DFT results

K₂AgSb (potassium silver antimonide) [Cmcm, orthorhombic] | HSE06 | calculated smallest valence-to-conduction band separation at the same k-point: 1.95 eV | bandgap calculated with spin–orbit coupling (SOC): 1.67 eV | calculated Eg^dir (with SOC): 1.91 eV
Cs5SbO [Immm] | r²SCAN+SOC | spin-orbit-induced spin splitting in the valence band: 0.00 meV | k-linear spin-splitting coefficient of the valence band: 0.00 eV Å | conduction-band spin splitting Δc: 0.00 meV | spin-splitting coefficient α for conduction electrons: 0.00 eV Å